NbN (niobium nitride) (Fm-3m), tensile axis ∥ [111], all other σij = 0
functional: r2SCAN meta-GGA
remark: in r2SCAN the structure is unstable, or nearly so, even before it's strained
distance between the Nb-N neighbours that the load stretches most (at 12.5% tensile strain): 2.237 Å
distance between the Nb-N neighbours that the load stretches most (at 15% tensile strain): 2.247 Å
distance between the Nb-N neighbours that the load stretches most (at 17.5% tensile strain): 2.260 Å
distance between the Nb-N neighbours that the load stretches most (at 20% tensile strain): 2.274 Å
distance between the Nb-N neighbours that the load stretches most (at 22.5% tensile strain): 2.290 Å
distance between the Nb-N neighbours that the load stretches most (at 25% tensile strain): 2.307 Å